Calculated properties

r2SCAN+rVV10 gives the band of the Zn-O stretch of O bonded to Mo and Zn (mixed with the skeletal bend at Mo bonded to Cl and four O; one mode per cell) at the reacting site after the step O-H* + MoO2Cl2 → O-MoO2Cl* + HCl on hydroxylated wurtzite ZnO(0001) surface at a bridging OH coverage of 5.6 nm⁻² (lateral cell size 1.1 nm²) (remark: such values missed their lab check in r2SCAN+rVV10; the slab has an unscreened polarization field; the product may have lower forms) a harmonic vibrational wavenumber ν̃ of 432 cm^-1 and a harmonic wavenumber after deuteration (H → D) of 434 cm^-1.
r2SCAN-D4//rev-vdW-DF2 gives solid Mo(C7H7O2)(allyl)(CO)2 (C7H7O2 has SMILES COC([O-])=C1C=CC=C1) (C2/c phase, molecular solid, 4 formula units in each primitive cell) (remark: the same calculation in rev-vdW-DF2 missed its lab check on differences between like compounds) a static-lattice sublimation energy of 110.5 kJ mol⁻¹, a sublimation enthalpy at 298 K, estimated as the static lattice energy magnitude minus 2RT of 105.6 kJ mol⁻¹ and a D4 contribution to ΔE_sub (static) of 59.3 kJ mol⁻¹.
CCSD(T)//ωB97X-D3(BJ) predicts that the gas-phase dissociative ionization e⁻ + MoCp(CO) → MoCp + CO⁺ + 2 e⁻ (remark: not checked against measurements; some of this molecule's thresholds have a large triples correction; a ground state's spin is unsure) has a thermochemical threshold Eth(0 K) of 16.27 eV.
harmonic transition-state theory on optB88-vdW//rev-vdW-DF2 gives the reaction cyclo[CH2CH2CH2CH2CHCH]* → cyclo[CH2CH2CH2CHCHCH]* + H* on Ir(111) (remark: the same calculation in rev-vdW-DF2 missed its lab check on barriers) a log10 of the forward rate constant in s⁻¹ at 200 °C of 9.8, a log10 of the forward rate constant in s⁻¹ at 300 °C of 10.4, a log10 of the forward rate constant in s⁻¹ at 400 °C of 10.9, a log10(k_rev/s⁻¹) at 300 °C, per site at unit coverages of 4.6 and a log10 γ at 300 °C, γ = reaction probability per gas-surface collision of 0.0.
r2SCAN+rVV10 with spin–orbit coupling gives S-site Sb in free-standing 1T-HfS2 single layer (remark: such values missed their lab check) an acceptor ionization energy (0/-1) of 1.08 eV, a (0/-1) charge transition level below the CBM of 0.49 eV and a position of the 0/-1 defect transition level relative to E_vac of -5.56 eV.
LDA predicts that HfO2:Ca (Pca2₁, 3.12% cation-site substitution, 1.56% of O sites vacant for charge balance) ((001) film, -2% biaxial strain, Hf31CaO63 SQS cell, single domain, axis 1 = long axis, axis 3 ∥ P (fluorite reference)) (remark: not checked against measurements) has a d33,eff of a clamped film along the film normal of -2.00 pm/V.
rev-vdW-DF2 gives adsorbed HCOOH on Rh(111) (remark: this method missed its lab check on binding energies; some starts fell apart, so it may be short-lived) a G_ads (harmonic), 10 Pa, 200 °C of 0.46 eV, a G_ads (harmonic), 10 Pa, 300 °C of 0.70 eV and a G_ads (harmonic), 10 Pa, 400 °C of 0.94 eV.
transition-state theory on ωB97M(2)//PBE0-D3(BJ) predicts that the gas-phase reaction Zr(MeCp)2Me(OMe) + NH3 → Zr(MeCp)Me(NH2)(OMe) + MeCpH (remark: not checked against measurements; the barrier from the reactants' complex may be much higher) has a log10 of the reaction frequency per molecule (s⁻¹) in 100 Pa of co-reactant at 200 °C of -14.4, a log10 of the reaction frequency per molecule (s⁻¹) in 100 Pa of co-reactant at 300 °C of -11.5 and a log10 of the reaction frequency per molecule (s⁻¹) in 100 Pa of co-reactant at 400 °C of -9.4.
r2SCAN+rVV10 gives SiMe3(OMe) adsorbed on hydroxylated anatase TiO2(001), with 4.7 terminal OH per nm² (undissociated, 0.78 molecules/nm²) (remark: the real surface's reconstruction is left out) a shortest donor-H-to-acceptor distance in O-H···O hydrogen bonds from the surface of 1.59 Å, a largest change in Si-O bond length on adsorption of 0.029 Å and a largest change in C-O bond length on adsorption of 0.016 Å.
r2SCAN with HSE06 band edges predicts that an Ag-for-Si substitution (Ag(Si)) in beta-silicon nitride (remark: an unsure finite-size correction; such peaks were too low in GaN) has a PL band maximum ħω_max for radiative capture of a VBM hole in charge state -3 of 2.72 eV.
scalar-relativistic r2SCAN predicts that an isolated neutral Ar–Sb atom pair (lowest electronic state found, unrestricted calculation) has a ⟨S²⟩ value at R = 1.2 Å of 0.76, a ⟨S²⟩ value at R = 1.3 Å of 0.76, a ⟨S²⟩ value at R = 1.4 Å of 0.76, a ⟨S²⟩ value at R = 1.5 Å of 0.76, a ⟨S²⟩ value at R = 1.6 Å of 0.76 and a ⟨S²⟩ value at R = 1.8 Å of 0.76.
HSE06 on r2SCAN geometries gives an O atom (bonded to 1 In and 2 Ga; 3.17 Å from the defect) at interstitial H (charge +1; as a hydroxyl; nearest metals Zn at 2.5 Å, Zn at 2.5 Å, In at 2.8 Å, Zn at 3.4 Å and In at 3.5 Å) in a-InGaZnO4 (low density, 5.53 g/cc) (remark: such values missed their lab check; a learned potential made the glass) an electric quadrupole coupling constant C_Q of the O-17 nucleus of 3.33 MHz.
PBEsol gives diffusion of the Ge(Mo)-V(Mo) complex in molybdenum (path: the lowest for long-range travel) (remark: this method missed its lab check) a migration volume (positive if pressure raises the barrier) of -0.3 Å3, a lowest slope of migration energy vs. tensile biaxial strain in the (110) plane among hop orientations of -48 meV/%, a biaxial strain sensitivity of the activation energy for migration, (110) plane, tension positive, signed maximum over orientations of 53 meV/%, a lowest (signed) strain coefficient of the migration energy among orientations, under uniaxial tension along [100] of -18 meV/% and a highest change in migration barrier per unit tensile strain over all orientations, uniaxial stress along [100] of 12 meV/%.
r2SCAN+rVV10 gives CH3F on clean C54-TiSi2(001) (undissociated, 0.64 molecules/nm²) (remark: the thin slab distorts; the surface is metastable, as it has a lower form) a net Bader charge of the adsorbate of -0.03 e and a work function shift upon adsorption of -0.50 eV.
CCSD(T)//PBE0-D3(BJ) predicts that the gas-phase reaction BHMe2 → BHMe + Me (remark: not checked against measurements) has a DH_298 (bond dissociation enthalpy) of 432.5 kJ mol⁻¹.
ωB97X-D3(BJ) gives the gas-phase silylation reaction MoO2F2 + SiHCl3 → MoO2(SiCl3)F + HF a distance between the Mo and F atoms of the reacting bond in the first reactant of 1.84 Å, a Mayer bond order of the reacting Mo-F bond in the first reactant of 0.82, a Hirshfeld charge q_Mo in reactant 1 of 1.10 e, a bond distance d(H–Si) (reactant 2, reacting bond) of 1.47 Å and a Mayer bond order of the reacting H-Si bond in the second reactant of 0.94.
scalar-relativistic Hartree-Fock gives an isolated neutral Sr–Re atom pair (lowest state found, referenced to the free atoms) (remark: not checked against measurements; lacks spin-orbit coupling, which matters here) an interaction potential at an internuclear distance of 1.8 Å of 10.33 eV, an interaction potential at an internuclear distance of 2 Å of 6.096 eV, an interaction potential at an internuclear distance of 2.2 Å of 4.137 eV, an interaction potential at an internuclear distance of 2.4 Å of 2.787 eV and an interaction potential at an internuclear distance of 2.6 Å of 1.798 eV.
r2SCAN+rVV10 gives the etch step F2(g) → F (on a further Si) + F (on a further Si), with the surface's Si-Si parted (the first reaction of F2 near the C-Si dimer bond of (*Si)2(*SiH)CH; C in place of the reacting Si atom) on Si(100)-(2×1), with one H on each dimer atom (1.18 nm² cell) (remark: this method missed its lab check on barriers; another bond may react more easily; no saddle was found) an Ea from the start of the path of 0.00 eV.
r²SCAN predicts that Cu on Ga's site in beta-Ga2O3 [C2/m] (octahedral Ga site, neutral, 2 unpaired electrons) has an interatomic distance r between Cu and its 5th–6th closest O atoms of 2.06 Å and a k_stretch(Cu–O) for the 5th–6th nearest O of 2.3 eV/Å².
r2SCAN+rVV10 predicts that Mo_5 cluster on monolayer WS2 (unreacted with the surface) (remark: this method missed its lab check; rests on an intact structure that is metastable against reacting with the surface) has an energy of the heaped or upright form less the flat-lying form of -1.75 eV.
PBEsol predicts that rutile-type TiO2 with 2 substitutional La on the Ti sublattice and 1 vacancy on the O sublattice per 8-formula-unit cell (most stable structure found, P1 symmetry, (110) film epitaxially constrained to SnO2, axes referred to ideal rutile with a ≤ b) (remark: not checked against measurements; the rutile cell is probably only metastable; the rutile cell is partly reconstructed; for one orientation of the dopants) has a length of lattice vector a of 4.896 Å, a unit-cell edge length b of 5.074 Å, a unit-cell edge length c of 3.245 Å, a unit-cell volume per formula unit (V/Z) of 38.51 Å3 and a maximum lattice angle deviation from 90° of 16.5 °.
r²SCAN predicts that F on O's site in a stack of amorphous SiO2 between W(110) electrodes with 1.8 more O per nm² (9.6 Å from the electrode's outer plane at interface 1, in the amorphous SiO2, at a site bonded to 2 Si, 8.8×10¹³ per cm²) (remark: one site in one model; the defect moves or rebonds away from this site; not checked against measurements) has a defect formation energy for electrons exchanged with the electrode Fermi level, with respect to F2 and O2 molecules of 1.97 eV.
HSE06 predicts that a Cl interstitial defect (Cl(i)) in magnesium aluminate spinel [Fd-3m] (chemical potentials referenced to the elemental phases) (remark: a lower state may be missing; not converged with the cell's size; not checked against measurements) has a defect formation energy E^f for a mid-gap Fermi level of 6.59 eV, a q minimizing the formation energy E_f(q) at EF = Eg/2 above the VBM of 1 e, a formation energy at the VBM for charge state +3 of 2.08 eV and a formation energy at the VBM for charge state +1 of 3.00 eV.
r2SCAN+rVV10 predicts that monoclinic (P21/c) HfO2 with Gd on 6.25% and Si on 3.12% of cation sites and compensating vacancies on 1.56% of O sites (0 GPa, Hf29Gd2SiO63 quasirandom supercell, single configuration) (remark: not checked against measurements) has a bulk modulus K (VRH) of 185 GPa and a Hill shear modulus, GH of 86 GPa.
PBEsol on HSE06 geometries predicts that a Fe-for-Si substitution (Fe(Si)) in sinoite (disilicon dinitride oxide) (charge -2, spin 2, about C1 symmetry, nucleus: Si with 3 N at 1.64 to 1.75 Å and 1 O at 1.65 Å, 2.97 Å from the atom with the most spin) (remark: the isotropic part lacks core polarization) has a ²⁹Si Fermi contact term of -1.01 MHz and a ²⁹Si dipolar hyperfine coupling T (A∥ = a_iso + 2T) of -0.45 MHz.
PBEsol (partly with r2SCAN force constants) + T-matrix and Boltzmann transport predicts that an Y-for-Si substitution (Y(Si)) in 3C-silicon carbide [F-43m] (charge state -1, free-carrier scattering neglected, defect concentration 1 × 10²⁰ cm⁻³, T = 300 K, RTA) (remark: the same calculation in r2SCAN missed its lab check on dopants that give free carriers; the defect's scattering is probably a little low; may not be converged in the phonon mesh; from a small supercell, whose images affect the defect strongly) has a phonon frequency at 50% thermal conductivity accumulation of 2.7 THz and a phonon mean free path Λ corresponding to a normalized cumulative thermal conductivity of 50% of 460 nm.
scalar-relativistic r2SCAN predicts that an isolated neutral Cd–W atom pair (lowest electronic state found, unrestricted calculation) has a ⟨S²⟩ value at R = 0.9 Å of 2.02, a ⟨S²⟩ value at R = 1 Å of 2.02, a ⟨S²⟩ value at R = 1.1 Å of 6.01, a ⟨S²⟩ value at R = 1.2 Å of 6.01, a ⟨S²⟩ value at R = 1.3 Å of 6.00 and a ⟨S²⟩ value at R = 1.4 Å of 6.01.
PBE0-D3(BJ)//ωB97X-D3(BJ) predicts that the gas-phase ion-pair formation e⁻ + SiO(OH) → SiO⁺ + OH⁻ + e⁻ (remark: not checked against measurements) has a thermochemical threshold Eth(0 K) of 12.53 eV.
ωB97M-V//ωB97X-D3(BJ) gives gaseous YEt2 (name: diethylyttrium) (remark: not checked against measurements) an adiabatic IP of 5.06 eV.
r2SCAN ΔSCF on HSE06 geometries gives a Si atom (bonded to 1 H at 1.65 Å, 2 Si at 2.33 to 2.34 Å and 2 Ge at 2.37 to 2.56 Å; bonded to the added H; 7.5 Å into the Si0.75Ge0.25 from the Si0.75Ge0.25/SiO2 interface at the channel's upper face) at interstitial H (charge -1; 7.5 Å into the Si0.75Ge0.25 from the Si0.75Ge0.25/SiO2 interface at the channel's lower face) in a stack of HfO2/SiO2 on strained Si0.75Ge0.25(001) with the in-plane lattice constant of Si (remark: atoms' shifts narrowly missed their lab check; one small model of the interface; the alloy is an ordered stand-in; the frozen core made Si's shifts 12% too large in test molecules) a Si 2p binding energy shift referenced to the average in the interior of defect-free Si0.75Ge0.25 of -0.44 eV.
scalar-relativistic MP2 gives an isolated neutral Sr–Rh atom pair (lowest electronic state found, unrestricted calculation) (remark: unlike r2SCAN's) a 2M_S at R = 0.45 Å of 1.
r²SCAN predicts that a Ga atom (bonded to 4 O at 1.83 to 1.89 Å) (the highest in coupling of 3 such) in amorphous In-Ga-Zn-O (In:Ga:Zn = 1:4:1) (defect-free quenched configuration #2) (remark: such values missed their lab check; a learned potential made the glass) has a gallium-71 quadrupolar coupling C_Q of 25.6 MHz and an EFG tensor asymmetry of 0.52.